## isolated neutral N–Tc atom pair, energy: CM frame, scattering: classical, potential: repulsive part, state: lowest found
scalar-relativistic LDA results
remark: not checked against measurements
momentum-transfer cross section (at 100 eV): 2.35 Å²
momentum-transfer cross section (at 300 eV): 1.49 Å²
momentum-transfer cross section (at 1000 eV): 0.741 Å²
momentum-transfer cross section (at 3000 eV): 0.331 Å²

## gas-phase reaction WO2HI → WO2 + HI
transition-state theory on ωB97M(2)//PBE0-D3(BJ) results
remark: not checked against measurements; the saddle lies below the separated products
log10 of the high-pressure rate constant in s⁻¹ (200 °C): -24.4
log10 of the high-pressure rate constant in s⁻¹ (300 °C): -17.2
log10 of the high-pressure rate constant in s⁻¹ (400 °C): -12.2

## 4H-carborundum, pair made of C on the Si site and an O interstitial (C$_\text{Si}$–O$_\text{i}$), 4H polytype, charge 0, C1 symmetry, local vibrational mode: the 3rd highest of 6, mostly of atoms other than the defect's O and C, in a phonon gap
HSE06 at r2SCAN's lattice results
remark: its lab check passed, but had no case like this
harmonic wavenumber: 712 cm-1

## the gas-phase dissociation GaMe2(OSiMe3)⁺ → GaMe2 + OSiMe3⁺ (rearranged)
ωB97M-V//ωB97X-D3(BJ) results
remark: not checked against measurements
dissociation energy at 0 K: 2.09 eV

## bare Cu(111), surface Cu atom (bonded to 9 Cu, and to S of the adsorbate; 0.1 Å above the adsorbate-free surface's top heavy atom) beside intact adsorbed BuSH, coverage 1.14 per nm²
RPBE ΔSCF on r2SCAN+rVV10 geometries results
remark: its lab check passed, but had no case like this
core-level Cu 2p3/2 binding energy (from the Fermi level, calibrated to one measured line): 932.79 eV
core-level Cu 2p3/2 binding-energy shift (relative to the substrate's own line): -0.02 eV

## low-density amorphous structure of InGaZnO$_4$ at 4.75 grams per cubic centimetre, In atom (neighbours O at 2.05, 2.09, 2.13 and 2.14 Å; nearest metal Ga at 3.24 Å; 2.21 Å from the defect) at an O vacancy (charge +1; the missing O was bonded to 1 In and 2 Ga; nearest metals Ga at 1.9 Å, In at 2.2 Å, Ga at 2.6 Å, Zn at 3.2 Å and Zn at 3.3 Å)
LAK on r2SCAN geometries results
remark: a learned potential made the glass; this form is never the stable one in HSE06
net s spin on the atom (in its PAW sphere): 0.031 electrons
net p spin on the atom (in its PAW sphere): 0.026 electrons
net d spin on the atom (in its PAW sphere): 0.008 electrons

## gaseous TiCl3(OSiMe3), name: trichloro(trimethylsiloxo)titanium
ωB97M-V//ωB97X-D3(BJ) results
C 2p share of the orbital emptied by vertical ionization: 51 %
O 2p share of the orbital emptied by vertical ionization: 19 %
Cl 3p share of the orbital emptied by vertical ionization: 9 %
Si 3p share of the orbital emptied by vertical ionization: 9 %
H 1s share of the orbital emptied by vertical ionization: 6 %
root-mean-square radius of the orbital emptied by vertical ionization: 2.2 Å

## polar Pca2₁ HfO$_2$ with cation-site fractions of 6.25% Y and 6.25% Nb, (001) layer strained biaxially by 0%, random alloy modelled by a single Hf$_{28}$Y$_2$Nb$_2$O$_{64}$ SQS, no domain walls, long axis as 1 and polarization direction as 3, fluorite taken as the nonpolar reference
r2SCAN results
remark: not checked against measurements
elastic constant C44: 92 GPa
elastic constant C55: 87 GPa
elastic constant C66: 129 GPa

## thermal ALD of NiSi on Ni/Si-terminated NiSi(111) from Ni(Me-amd)2, then SiH4, then H2, doses: 10 Pa for 2 s then 100 Pa for 10 s then 100 Pa for 10 s, with 5 s purges, Me-amd: N,N'-dimethylacetamidinate
a mean-field microkinetic model on optB88-vdW//rev-vdW-DF2 (worse than guessing on published processes) results
remark: this model missed its lab check; growth from the precursor alone may be false; the precursor already loosens a ligand as it lands; the model has no sink for the precursor's carbon, so any that stays limits growth; no growth of NiSi, with solid C favoured; that may be false, as this functional puts deposition too far uphill
net Ni growth per cycle (100 °C): 0.00 atoms/nm²
net Si growth per cycle (100 °C): 0.00 atoms/nm²

## a-SiO$_2$ with an OH site density of 4.1 sites/nm², TaCl5 adsorbed, 1.45 nm² periodic slab model
optB88-vdW//r2SCAN+rVV10 results
remark: not checked against measurements; one patch of a glass that a learned potential made; the slab has a lower form
molecular adsorption energy (negative if bound): -1.18 eV

## isolated neutral He–Ca atom pair, energies in the center-of-mass system, collision at zero impact parameter, lowest state found
scalar-relativistic CCSD(T) results
remark: not checked against measurements
distance of closest approach (at 1 eV): 1.898 Å
distance of closest approach (at 3 eV): 1.511 Å
distance of closest approach (at 10 eV): 1.175 Å
distance of closest approach (at 30 eV): 0.862 Å
distance of closest approach (at 100 eV): 0.558 Å
distance of closest approach (at 300 eV): 0.3672 Å

## bulk GaAs (F-43m) in which 1.56% of the arsenic sites are occupied by germanium (impurity density 3.4×10²⁰ cm⁻³), periodically repeated neutral dopants, lattice constants fixed at the undoped r2SCAN values, no SOC
TASK on r2SCAN geometries results
remark: the same calculation in HSE06 missed its lab check
calculated change in the band gap on doping (between the host-like band edges): -0.052 eV

## the gas-phase dissociation CoCl3⁻ → CoCl2 + Cl⁻
ωB97M-V//ωB97X-D3(BJ) results
remark: not checked against measurements
dissociation energy at 0 K: 2.64 eV

## bare Rh(111), surface Rh atom (bonded to 9 Rh, and to O and C of the adsorbate; level with the adsorbate-free surface's top heavy atom) beside reacted W(CO)6 (split into C4O4W (on Rh) and 2 × CO (on Rh)), coverage 1.01 per nm²
r2SCAN+rVV10 results
remark: other products may be lower
shortest bond length Rh-Rh: 2.63 Å
longest bond length Rh-Rh: 2.73 Å
bond length Rh-O (to the adsorbate): 2.18 Å
bond length Rh-C (to the adsorbate): 2.39 Å

## amorphous In-Zn-O with In:Zn = 1:3, H atom (neighbours Zn at 1.62 Å (which has 3 O), Zn at 1.76 Å (3 O), In at 2.20 Å (5 O); nearest O at 2.49 and 2.53 Å) at interstitial H (charge -1; as H on metal; nearest metals Zn at 1.6 Å, Zn at 1.8 Å, In at 2.2 Å, Zn at 2.6 Å and Zn at 3.4 Å)
LAK on r2SCAN geometries results
remark: such values missed their lab check, which had only other elements; a learned potential made the glass; usually not the lowest form at this charge; includes a lasting rearrangement of the glass
quadrupole coupling C_Q of ²H: 0.065 MHz
field-gradient asymmetry η: 0.54

## Si(100)-2×1:Cl, with a single Cl on every dimer atom, (dimethylamino)trimethylsilane adsorbed, 1.18 nm² periodic slab model
optB88-vdW//r2SCAN+rVV10 results
remark: not checked against measurements
molecular adsorption energy (negative if bound): -0.63 eV

## Cd$_3$Sc in P6$_3$/mmc, r2SCAN-optimized geometry
r2SCAN results
product ρλ of resistivity and mean free path (constant mean free path, along a): 15.0 ×10⁻¹⁶ Ω m²
product ρλ of resistivity and mean free path (constant mean free path, along c): 13.1 ×10⁻¹⁶ Ω m²
product ρλ of resistivity and mean free path (constant mean free path, from the conductivity's mean over directions): 14.3 ×10⁻¹⁶ Ω m²

## isolated neutral Y–Ir atom pair, zero of energy at infinitely separated atoms, lowest electronic state obtained
scalar-relativistic LDA results
remark: not checked against measurements
interaction energy (0.8 Å apart): 626.1 eV
interaction energy (0.9 Å apart): 373.8 eV
interaction energy (1 Å apart): 224.2 eV

## bare AlN(10-10), C atom (in CH3In; bonded to 3 H and In) of reacted InMe3 (split into CH3In (on N) and 2 × CH3 (on Al)), coverage 1.08 per nm²
r2SCAN+rVV10 results
remark: other products may be lower
bond length C-H: 1.09 Å
bond length C-In: 2.14 Å
height above the adsorbate-free surface's top heavy atom: 3.7 Å

## amorphous oxide with a metal composition of In:Ga:Zn = 2:1:1, In atom (bonded to 5 O at 2.04 to 2.19 Å), defect-free, melt-quenched sample 5
r2SCAN with semicore states results
remark: such values missed their lab check, which had only other elements; a learned potential made the glass
quadrupole coupling C_Q of ¹¹⁵In: 291 MHz

## dissociation of gaseous CF$_3$CH$_2$CHF$_2$ into CF$_3$CH$_2$ and CHF$_2$, parent molecule: 1,1,1,3,3-pentafluoropropane
r2SCAN-D4//ωB97X-D3(BJ) results
remark: not checked against measurements
bond dissociation energy at 0 K: 3.67 eV

## HI* + Br* → HBr* + I* on Mo(110) predosed to 6.2 Br per nm², periodic surface cell of 1.12 square nanometres
RPBE//rev-vdW-DF2 results
remark: the layer rearranges into a higher form than its reference, and a lower one may exist; the path may rise further; only an estimate, as no saddle converged
activation barrier from the separately adsorbed reactants: 1.00 eV
reverse activation barrier from the separately adsorbed products: 1.05 eV

## single Pb adatom on a MoS$_2$ monolayer
rev-vdW-DF2 results
remark: the same calculation in r2SCAN+rVV10 missed its lab check on metal adatoms
adsorption energy from the free atom (negative if bound): -1.165 eV

## bare Ru(0001), tricarbonyl(trimethylenemethane)ruthenium adsorbed on a full inhibitor layer of butylphosphonic acid (bound by BuPO3H2 → PC4H10O3* + ½ H2; 5.7 per nm²), 1.57 nm² cell
optB88-vdW//r2SCAN+rVV10 results
remark: not checked against measurements; the reference layer relaxed to a lower form
molecular adsorption energy (negative if bound): -0.53 eV